W(110) (clean surface), full inhibitor layer of 2,2,6,6-tetramethyl-3,5-heptanedione (enol) (bound by Hthd → C11H19O2* + ½ H2), 1.48 nm² supercell, coverage of 1.3 molecules/nm²; r²SCAN+rVV10 (remark: this form may be reached only by further steps); diameter of the largest hole left once the weakest-bound molecule is removed: 7.1 Å; van der Waals footprint of the molecules as a fraction of the surface area: 0.74; maximum gap diameter, d_max: 3.0 Å; mean top-atom height of the adsorbed molecules above the surface: 5.3 Å
clean TiN(100), full inhibitor layer of aniline (bound by aniline → C6H6N* + ½ H2), 1.78 nm² supercell, coverage of 4.5 molecules/nm²; r²SCAN+rVV10 (remark: its electronic state is in doubt); diameter of the largest hole left once the weakest-bound molecule is removed: 2.0 Å; van der Waals footprint of the molecules as a fraction of the surface area: 0.92; maximum gap diameter, d_max: 0.9 Å; mean top-atom height of the adsorbed molecules above the surface: 6.5 Å